At the MACE-MPA-0 (machine-learned potential) level, CsMg4PAs2 (P4/mmm) (ε_biax = -2% in the (100) plane) shows a lowest zone-centre optic mode frequency (negative when imaginary) of 37.73 cm^-1. According to DFT-PBEsol, tetragonal GaAg<sub>5</sub>Zr (P4/mmm) has a lowest zone-centre optic mode frequency (negative when imaginary) of 66.26 cm^-1, a 300 K lattice-scattering resistivity in the basal plane of 53.49 uOhm cm, a c-axis resistivity due to electron-phonon scattering at room temperature of 58.86 uOhm cm, an EPC constant λ of 0.970 and a conduction-electron mean free path at room temperature of 2.177 nm. According to DFT-PBEsol, tetragonal AlNi<sub>2</sub> (I4/mcm) (at 8 GPa) has a lowest zone-centre optic mode frequency (negative when imaginary) of -66.37 cm^-1. According to DFT-PBEsol, rhombohedral Lu<sub>2</sub>Se<sub>3</sub> (R-3c) has a lowest zone-centre optic mode frequency (negative when imaginary) of 51.18 cm^-1, a mean high-frequency relative permittivity of 7.767, a long-wavelength index of refraction (isotropic average) of 2.787 and a signed birefringence (n<sub>ε</sub> − n<sub>ω</sub>) of 0.010. At the DFT-r2SCAN level, tetragonal Sn<sub>2</sub>ZnHgAs<sub>4</sub> (I-4) shows a lowest zone-centre optic mode frequency (negative when imaginary) of 39.90 cm^-1. At the DFT-HSE06 level, orthorhombic W<sub>2</sub>HfC<sub>2</sub> (Immm) (same cell size and shape as TiW<sub>2</sub>C<sub>2</sub>) shows a lowest zone-centre optic mode frequency (negative when imaginary) of 165.2 cm^-1. According to DFT-HSE06, rhombohedral SrBaS<sub>2</sub>O<sub>8</sub> (R-3) (at 15 GPa) has a lowest zone-centre optic mode frequency (negative when imaginary) of -51.56 cm^-1. According to DFT-PBEsol, orthorhombic Cu<sub>2</sub>SiS<sub>3</sub> (Cmc2<sub>1</sub>) (uniaxially strained by -1% along [100]) has a lowest zone-centre optic mode frequency (negative when imaginary) of 68.07 cm^-1, a mean high-frequency relative permittivity of 9.154 and a long-wavelength index of refraction (isotropic average) of 3.026. At the DFT-PBEsol level, Ag2MgI4 (P-42m) shows a lowest zone-centre optic mode frequency (negative when imaginary) of 25.52 cm^-1, a mean high-frequency relative permittivity of 4.560, a long-wavelength index of refraction (isotropic average) of 2.135 and a signed birefringence (n<sub>ε</sub> − n<sub>ω</sub>) of -0.024. At the Tersoff (force field) level, beta-cristobalite SiO<sub>2</sub> (I-42d) (strained +1.5% in shear between [110] and [001]) shows a lowest zone-centre optic mode frequency (negative when imaginary) of 139.2 cm^-1. At the DFT-r2SCAN level, monoclinic BiPbO<sub>2</sub>F (P2<sub>1</sub>/m) (uniaxially strained by -0.75% along [001]) shows a lowest zone-centre optic mode frequency (negative when imaginary) of 48.54 cm^-1, a mean high-frequency relative permittivity of 4.629 and a long-wavelength index of refraction (isotropic average) of 2.151. According to r²SCAN+D3(BJ), trigonal PtSnZrS<sub>6</sub> (P3m1) has a lowest zone-centre optic mode frequency (negative when imaginary) of 24.59 cm^-1.